{"formula": "ordered Sc₀.₅Al₀.₅N", "sg": "P3m1, No. 156", "case": "with the lattice vectors of GaAlN₂", "xc": "PBE0", "calculated band gap E_g [eV]": 5.0}